compound & case & method & remark & result \\
\hline
surface-chlorinated monoclinic HfO2(-111) (Cl coverage: 9.2 atoms/nm²) & ligand transfer Cl* + HCOOH → HCOO* + HCl, which hands HCOO to a top Hf atom (originally bonded to 4 O and 3 Cl), 1.31 nm² cell & rev-vdW-DF2//r2SCAN+rVV10 & not checked against measurements; includes the strain of a crowded layer & overall reaction energy for the lowest-energy surface structure found, separated reactants to separated products -0.36 eV \\
the reaction Cu(P(CH3)3)(Cp)* + O* → Cu(P(CH3)3)* + cyclo[CH(O)CHCHCHCH]* on Cu(111) & - & r2SCAN+rVV10//rev-vdW-DF2 & this method puts whole depositions too far uphill & ΔE_rxn (species adsorbed separately) 0.50 eV \\
the reaction AlH(CH3)2* → AlH(CH3)* + CH3* on Al/Sc-terminated Al3Sc(111) precovered with 3.0 (Cp) per nm² & 2.03 nm² cell & RPBE//rev-vdW-DF2 & this method puts whole depositions too far uphill; the surface itself rearranges; may include a further rebuilding of the surface & ΔE_rxn (species adsorbed separately) -0.07 eV \\
elementary step SiFCH3* → SiCH3* + F* at the Co/Si-terminated (110) surface of CoSi2 & - & rev-vdW-DF2 & not checked against measurements & ΔE_rxn (species adsorbed separately) -0.19 eV \\
decomposition of surface-bound HCOOH to surface-bound HCOO and H on Rh(211) with 2.8 coadsorbed CH2CHCH2 per nm² & 1.07 nm² cell & rev-vdW-DF2 & not checked against measurements & ΔE_rxn (species adsorbed separately) -0.82 eV \\
Ti(N(CH3)2)2Cl2* → Ti(N(CH3)2)Cl2* + N(CH3)2* on Si/Ti-terminated Ti5Si3(0001) & - & r2SCAN+rVV10//rev-vdW-DF2 & this method puts whole depositions too far uphill; run without spin, with rev-vdW-DF2's change with spin added; the program warned about an electronic state & ΔE_rxn (species adsorbed separately) -0.99 eV \\
reaction Al(C2H5)2(acac)* → Al(C2H5)(acac)* + C2H5* on Al-terminated Ni2Al3(10-11) & acac: acetylacetonate & r2SCAN+rVV10//rev-vdW-DF2 & this method puts whole depositions too far uphill & ΔE_rxn (species adsorbed separately) -0.41 eV \\
reaction N2* → 2 N* on Al(CH3)-precovered (5.5 nm⁻²), Al/Co-terminated CoAl(110) & 0.91 nm² cell & rev-vdW-DF2 & not checked against measurements & ΔE_rxn (species adsorbed separately) 0.00 eV \\
unpassivated GaAs(110) surface & etch step *AsH2 + *AsH → *As + AsH3(g) (AsH3 forming from AsH2 and a neighbouring AsH; once the site has reacted with 3 HF), 1.35 nm² cell & rev-vdW-DF2//r2SCAN+rVV10 & not checked against measurements; the initial surface may have a lower form; the product's form varies between like surfaces; the reference surface relaxed to a lower form & reaction energy to separated products 1.10 eV; ΔEr with products still adsorbed 0.26 eV \\
Si(100)-(2×1), with one F on each dimer atom & etch step F(g) → F (on its neighbour Si), with the surface's Si-Si parted (the first reaction of F• near the Si-Si back bond of (*Ge)(*Si)SiF2; once the site has reacted with 1 F2; Ge in place of one of the site's Si neighbours), 1.18 nm² cell & r2SCAN+rVV10 & not checked against measurements & reaction energy ΔEr from the isolated reactants to the product -3.17 eV \\
glassy Na2Si2O5 & reaction Na-O + H2 → Na-H + H-O of one molecule with one Na-O bond, at one 2.24 Å bond picked as typical, with the attacked Na bonded to 5 O, and the leaving O to 1 Si and 3 Na at angles of 86°, 116° and 120° to the bond & r2SCAN+rVV10 & this method missed its lab check on reaction energies; a learned potential made the glass; other bonds change too; the search is unsure in glasses with a metal; the attacked bond doesn't fully break; includes a lasting rearrangement of the glass & reaction energy ΔE referenced to the isolated molecule and the bare glass, negative if favorable 1.46 eV \\
reaction HI* → H* + I* on Ru(0001) precovered with 0.6 cymene per nm² & 1.59 nm² cell, cymene: p-cymene & r2SCAN+rVV10//rev-vdW-DF2 & not checked against measurements; an adsorbed state may be short-lived & ΔE_rxn (species adsorbed separately) -2.37 eV \\